Calculated properties

G0W0@ωB97X-D3(BJ)//ωB97X-D3(BJ) run on gaseous BCl2I, name: dichloroiodoborane finished: binding energy of occupied level 1 (counted from the highest, with levels of like energy grouped) = 10.2 eV, binding energy of occupied level 2 (counted from the highest, with levels of like energy grouped) = 10.5 eV, binding energy of occupied level 3 (counted from the highest, with levels of like energy grouped) = 11.8 eV, binding energy of occupied level 4 (counted from the highest, with levels of like energy grouped) = 12.4 eV, binding energy of occupied level 5 (counted from the highest, with levels of like energy grouped) = 13.9 eV, binding energy of occupied level 6 (counted from the highest, with levels of like energy grouped) = 14.5 eV
G0W0@ωB97X-D3(BJ)//ωB97X-D3(BJ) run on gaseous MoCl3(OEt), name: trichloro(ethoxo)molybdenum (remark: not checked against measurements) finished: binding energy of occupied level 1 (counted from the highest, with levels of like energy grouped) = 8.6 eV, binding energy of occupied level 2 (counted from the highest, with levels of like energy grouped) = 11.2 eV, binding energy of occupied level 3 (counted from the highest, with levels of like energy grouped) = 11.4 eV, binding energy of occupied level 4 (counted from the highest, with levels of like energy grouped) = 11.6 eV, binding energy of occupied level 5 (counted from the highest, with levels of like energy grouped) = 11.7 eV, binding energy of occupied level 6 (counted from the highest, with levels of like energy grouped) = 12.1 eV
G0W0@ωB97X-D3(BJ)//ωB97X-D3(BJ) run on gaseous RhClBr2, name: dibromochlororhodium (remark: not checked against measurements; a ground state's spin is unsure) finished: binding energy of occupied level 1 (counted from the highest, with levels of like energy grouped) = 9.8 eV, binding energy of occupied level 2 (counted from the highest, with levels of like energy grouped) = 10.1 eV, binding energy of occupied level 3 (counted from the highest, with levels of like energy grouped) = 10.7 eV, binding energy of occupied level 4 (counted from the highest, with levels of like energy grouped) = 11.4 eV, binding energy of occupied level 5 (counted from the highest, with levels of like energy grouped) = 11.5 eV, binding energy of occupied level 6 (counted from the highest, with levels of like energy grouped) = 12.7 eV
G0W0@ωB97X-D3(BJ)//ωB97X-D3(BJ) run on gaseous Mo(CO)4(OH2), name: aquatetracarbonylmolybdenum (remark: not checked against measurements) finished: binding energy of occupied level 1 (counted from the highest, with levels of like energy grouped) = 7.6 eV, binding energy of occupied level 2 (counted from the highest, with levels of like energy grouped) = 7.8 eV, binding energy of occupied level 3 (counted from the highest, with levels of like energy grouped) = 13.3 eV, binding energy of occupied level 4 (counted from the highest, with levels of like energy grouped) = 13.7 eV, binding energy of occupied level 5 (counted from the highest, with levels of like energy grouped) = 14.0 eV, binding energy of occupied level 6 (counted from the highest, with levels of like energy grouped) = 14.4 eV
G0W0@ωB97X-D3(BJ)//ωB97X-D3(BJ) run on gaseous C2F5Br, name: bromopentafluoroethane finished: binding energy of occupied level 1 (counted from the highest, with levels of like energy grouped) = 11.9 eV, binding energy of occupied level 2 (counted from the highest, with levels of like energy grouped) = 13.6 eV, binding energy of occupied level 3 (counted from the highest, with levels of like energy grouped) = 15.6 eV, binding energy of occupied level 4 (counted from the highest, with levels of like energy grouped) = 16.1 eV, binding energy of occupied level 5 (counted from the highest, with levels of like energy grouped) = 16.6 eV, binding energy of occupied level 6 (counted from the highest, with levels of like energy grouped) = 17.1 eV
G0W0@ωB97X-D3(BJ)//ωB97X-D3(BJ) run on gaseous MoCpCl(CO)2, name: dicarbonylchloro(cyclopentadienyl)molybdenum (remark: not checked against measurements; a ground state's spin is unsure) finished: binding energy of occupied level 1 (counted from the highest, with levels of like energy grouped) = 7.4 eV, binding energy of occupied level 2 (counted from the highest, with levels of like energy grouped) = 8.4 eV, binding energy of occupied level 3 (counted from the highest, with levels of like energy grouped) = 10.3 eV, binding energy of occupied level 4 (counted from the highest, with levels of like energy grouped) = 11.0 eV, binding energy of occupied level 5 (counted from the highest, with levels of like energy grouped) = 11.2 eV, binding energy of occupied level 6 (counted from the highest, with levels of like energy grouped) = 12.0 eV
G0W0@ωB97X-D3(BJ)//ωB97X-D3(BJ) run on gaseous POBr, name: bromooxophosphorus finished: binding energy of occupied level 1 (counted from the highest, with levels of like energy grouped) = 10.9 eV, binding energy of occupied level 2 (counted from the highest, with levels of like energy grouped) = 11.4 eV, binding energy of occupied level 3 (counted from the highest, with levels of like energy grouped) = 14.2 eV, binding energy of occupied level 4 (counted from the highest, with levels of like energy grouped) = 14.9 eV, binding energy of occupied level 5 (counted from the highest, with levels of like energy grouped) = 18.6 eV
G0W0@ωB97X-D3(BJ)//ωB97X-D3(BJ) run on gaseous P(NH2)3, name: triaminophosphine finished: binding energy of occupied level 1 (counted from the highest, with levels of like energy grouped) = 8.5 eV, binding energy of occupied level 2 (counted from the highest, with levels of like energy grouped) = 9.6 eV, binding energy of occupied level 3 (counted from the highest, with levels of like energy grouped) = 11.0 eV, binding energy of occupied level 4 (counted from the highest, with levels of like energy grouped) = 11.7 eV, binding energy of occupied level 5 (counted from the highest, with levels of like energy grouped) = 14.1 eV, binding energy of occupied level 6 (counted from the highest, with levels of like energy grouped) = 14.9 eV
G0W0@ωB97X-D3(BJ)//ωB97X-D3(BJ) run on gaseous Ru(CO)3(thf), name: tricarbonyl(tetrahydrofuran)ruthenium (remark: not checked against measurements) finished: binding energy of occupied level 1 (counted from the highest, with levels of like energy grouped) = 7.3 eV, binding energy of occupied level 2 (counted from the highest, with levels of like energy grouped) = 7.5 eV, binding energy of occupied level 3 (counted from the highest, with levels of like energy grouped) = 8.1 eV, binding energy of occupied level 4 (counted from the highest, with levels of like energy grouped) = 9.1 eV, binding energy of occupied level 5 (counted from the highest, with levels of like energy grouped) = 11.4 eV, binding energy of occupied level 6 (counted from the highest, with levels of like energy grouped) = 13.1 eV
G0W0@ωB97X-D3(BJ)//ωB97X-D3(BJ) run on gaseous Si(OMe)2(OEt), name: ethoxodimethoxosilicon (remark: not checked against measurements) finished: binding energy of occupied level 1 (counted from the highest, with levels of like energy grouped) = 7.9 eV, binding energy of occupied level 2 (counted from the highest, with levels of like energy grouped) = 10.9 eV, binding energy of occupied level 3 (counted from the highest, with levels of like energy grouped) = 11.1 eV, binding energy of occupied level 4 (counted from the highest, with levels of like energy grouped) = 11.6 eV, binding energy of occupied level 5 (counted from the highest, with levels of like energy grouped) = 11.9 eV, binding energy of occupied level 6 (counted from the highest, with levels of like energy grouped) = 12.1 eV
G0W0@ωB97X-D3(BJ)//ωB97X-D3(BJ) run on gaseous IrO3, name: iridium trioxide (remark: not checked against measurements) finished: binding energy of occupied level 1 (counted from the highest, with levels of like energy grouped) = 10.6 eV, binding energy of occupied level 2 (counted from the highest, with levels of like energy grouped) = 11.8 eV, binding energy of occupied level 3 (counted from the highest, with levels of like energy grouped) = 12.6 eV, binding energy of occupied level 4 (counted from the highest, with levels of like energy grouped) = 12.7 eV, binding energy of occupied level 5 (counted from the highest, with levels of like energy grouped) = 13.0 eV, binding energy of occupied level 6 (counted from the highest, with levels of like energy grouped) = 13.5 eV
G0W0@ωB97X-D3(BJ)//ωB97X-D3(BJ) run on gaseous GaMe(AsH3), name: (arsine)(methyl)gallium finished: binding energy of occupied level 1 (counted from the highest, with levels of like energy grouped) = 7.5 eV